Simulation summary

Within r²SCAN+rVV10 shifted to the HSE06 gap, Tl2Ca2USe6 (space group C2/m) is found to have a calculated energy difference ΔE (absorption onset minus band gap) of 0.49 eV, a lowest photon energy with direct absorption coefficient α_dir ≥ 10 μm⁻¹ of 2.67 eV, a 589 nm absorption coefficient due to k-conserving transitions of 0.22 per μm and a maximum theoretical PV efficiency for a 0.5-micrometer-thick absorber (direct absorption only) of 13.5 %.

Rb3PrTb2Te6 (space group C2/m) was studied in r²SCAN+rVV10 shifted to the HSE06 gap (remark: 4f levels left out), where its calculated energy difference ΔE (absorption onset minus band gap) equals 0.82 eV, its lowest photon energy with direct absorption coefficient α_dir ≥ 10 μm⁻¹ equals 2.86 eV, its 589 nm absorption coefficient due to k-conserving transitions equals 0.00 per μm and its maximum theoretical PV efficiency for a 0.5-micrometer-thick absorber (direct absorption only) equals 5.4 %.

Within r²SCAN+rVV10 shifted to the HSE06 gap, AgAuGa2Se4 (space group I-4, #82) is found to have a calculated energy difference ΔE (absorption onset minus band gap) of 0.07 eV, a lowest photon energy with direct absorption coefficient α_dir ≥ 10 μm⁻¹ of 2.32 eV, a 589 nm absorption coefficient due to k-conserving transitions of 8.0 per μm and a maximum theoretical PV efficiency for a 0.5-micrometer-thick absorber (direct absorption only) of 24.9 %.

Dy2GeAt2 (space group R-3m, #166) was studied in r²SCAN+rVV10 shifted to the HSE06 gap (remark: 4f levels left out), where its calculated energy difference ΔE (absorption onset minus band gap) equals 0.47 eV, its lowest photon energy with direct absorption coefficient α_dir ≥ 10 μm⁻¹ equals 0.99 eV, its 589 nm absorption coefficient due to k-conserving transitions equals 34 per μm and its maximum theoretical PV efficiency for a 0.5-micrometer-thick absorber (direct absorption only) equals 9.8 %.

Fr2CuF6 (space group I4/mmm, #139) was studied in r²SCAN shifted to the HSE06 gap, where its calculated energy difference ΔE (absorption onset minus band gap) equals 0.08 eV, its lowest photon energy with direct absorption coefficient α_dir ≥ 10 μm⁻¹ equals 3.65 eV, its 589 nm absorption coefficient due to k-conserving transitions equals 1.1 per μm and its maximum theoretical PV efficiency for a 0.5-micrometer-thick absorber (direct absorption only) equals 7.2 %.

TlPd(SO4)2 (space group P-1, #2) was studied in r²SCAN shifted to the HSE06 gap, where its calculated energy difference ΔE (absorption onset minus band gap) equals 0.10 eV, its lowest photon energy with direct absorption coefficient α_dir ≥ 10 μm⁻¹ equals 2.98 eV, its 589 nm absorption coefficient due to k-conserving transitions equals 0.00 per μm and its maximum theoretical PV efficiency for a 0.5-micrometer-thick absorber (direct absorption only) equals 11.2 %.

Rb2NpS3 (space group C2/m) was studied in r²SCAN+rVV10 shifted to the HSE06 gap, where its calculated energy difference ΔE (absorption onset minus band gap) equals 0.04 eV, its lowest photon energy with direct absorption coefficient α_dir ≥ 10 μm⁻¹ equals 2.67 eV, its 589 nm absorption coefficient due to k-conserving transitions equals 0.00 per μm and its maximum theoretical PV efficiency for a 0.5-micrometer-thick absorber (direct absorption only) equals 10.3 %.

SrAg2Te2 (space group P-3m1) was studied in r²SCAN+rVV10 shifted to the HSE06 gap, where its calculated energy difference ΔE (absorption onset minus band gap) equals 0.09 eV, its lowest photon energy with direct absorption coefficient α_dir ≥ 10 μm⁻¹ equals 2.76 eV, its 589 nm absorption coefficient due to k-conserving transitions equals 3.2 per μm and its maximum theoretical PV efficiency for a 0.5-micrometer-thick absorber (direct absorption only) equals 24.7 %.